Simulation summary

- trigonal Mg$_{2}$HfN$_{2}$ (No. 164), compare: mixture: LDA LDA-calculated energy gap 0.00 eV